Formula; Case; Method; Remark; Total ionisation cross section σ_ion for 50 eV electrons [Å²]; Total ionisation cross section σ_ion for 70 eV electrons [Å²]; Total ionisation cross section σ_ion for 100 eV electrons [Å²]; Total ionisation cross section σ_ion for 200 eV electrons [Å²]; Total ionisation cross section σ_ion for 500 eV electrons [Å²]; Total ionisation cross section σ_ion for 1000 eV electrons [Å²]
gaseous Y(iPr-fmd)2; name: bis(N,N'-diisopropylformamidinato)yttrium; binary-encounter-Bethe (BEB) theory on G0W0 levels//ωB97X-D3(BJ); not checked against measurements; 52.8; 55.3; 53.3; 41.8; 24.4; 14.7